Computed values

La2MnGe3 (Pmm2) by r²SCAN → Vzz(Mn) 5.86 ×10²¹ V/m², EFG asymmetry (Mn) 0.19, abs(CQ) for Mn 46.8 MHz, highest ν_NQR(Mn) 13.9 MHz